PBEsol+SOC gives Se-site Bi (4-fold site) in CaSe4Y2 (P2/m) (1/16 substitution) (remark: doubtful) a M_tot per cell of 0.493 Bohr magnetons, a maximum spin magnetic moment on a single atom of 0.144 Bohr magnetons and a magnitude of the largest atomic orbital magnetic moment of 0.034 Bohr magnetons.
r2SCAN predicts that Sb-site Mg in As2BiSb (R3m) (1/7 substitution) has a density of states within about 0.4 eV of the Fermi energy of 0.147 states/eV per atom.
r²SCAN+rVV10 gives 1T-PtSe2 (P-3m1) a density of states within about 0.4 eV of the Fermi energy of 0.221 states/eV per atom.
r2SCAN gives Ga substituting for Al (site 4 of 4) in Pt3Ni4Al7 (P4/mmm) (7.14% Ga) a density of states within about 0.4 eV of the Fermi energy of 0.379 states/eV per atom.
LDA predicts that O-site P (site 1 of 2) in C4O4Ru (Ibam) (1/16 substitution) (remark: doubtful: it includes the strain energy of another functional's geometry) has a substitutional energy of 5.47 eV.
PBEsol predicts that the (100) surface of NbRhPtCu (I-4m2) (7.8 Å film) has an electron work function of 4.74 eV.
r2SCAN predicts that a neutral Sn vacancy (site 2 of 2) in a sheet of NbS8Sn3 (36-atom supercell) has a thickness d from the bottommost to the topmost atom of 3.134 angstrom, an average outward breathing displacement of the defect's nearest neighbours of 0.168 angstrom and a max. displacement of host atoms of 0.474 angstrom.
LDA gives the (100) surface of Cs2MgBr4 (I4/mmm) (10.7 Å film) a valence band maximum below the vacuum level of 5.64 eV.
HISS gives the Mg4Sr (110) surface (I4/m) (10.2 Å slab) an electron work function of 3.70 eV.
PET-OMAD-S (machine-learned potential) predicts that BaRh4Sn6 (I-42m) has a c44 of 64.78 GPa, a Voigt-Reuss-Hill Poisson ratio ν_VRH of 0.267, a speed of sound (longitudinal, polycrystalline) of 4.584 km s⁻¹, a transverse sound velocity vt of the polycrystalline aggregate of 2.585 km s⁻¹ and a Debye temperature from elastic constants of 308.2 K.
HSE06 predicts that Ni-site Fe (4-fold site) in Ca2Ni3RhSb4 (C222) (1/9 substitution) has a substitutional energy of 0.45 eV.
HSE06 predicts that Na-site Sr in elpasolite Cl6Cs2NaYb (1/4 substitution) has a density of states within about 0.4 eV of the Fermi energy of 0.705 states/eV per atom.